{"compound": "a-SiBCN (8 at.% H, Si28B24N54C8H10 supercell)", "system": "reaction B-C + HBr → B-Br + H-C of one molecule with one B-C bond, average of 3 typical bonds", "method": "PBE0-D3(BJ) on r2SCAN+rVV10 geometries", "remark": "the same calculation in r2SCAN+rVV10 missed its lab check on reaction energies; the glass is a bond-switching model; this glass's gap and easiest reactions may be those of defects; many such bonds gave no path", "reaction energy (from the free gas and the empty glass, negative if favourable) [eV]": 0.34}